DFT results

HCOOH adsorbed on amorphous SiO2 with 4.1 OH per nm² (coverage 0.69 per nm², intact) was studied in ωB97M-V//r2SCAN+rVV10 (remark: the same calculation in r2SCAN+rVV10 missed its lab check; one small patch, and a learned potential made the glass; the surface is metastable, as it has a lower form), where its electronic adsorption energy ΔE$_{ads}$, exothermic negative equals -0.86 eV.